Task: estimate the r2SCAN result for intermetallic TiW5Cr6 (space group Immm).
Answer: DOS at E_F 0.40 per eV per atom

Task: estimate the r2SCAN result for intermetallic BaZn3Al4 (space group P4/mmm).
Answer: DOS at E_F 0.29 per eV per atom

Q: What does r2SCAN give for VW3B4 (vanadium tungsten boride) (space group Pmm2)?
A: The DOS at E_F is 0.41 per eV per atom.

Task: estimate the r2SCAN result for Mg2Ir5B2As (space group P4/mbm).
Answer: DOS at E_F 0.27 per eV per atom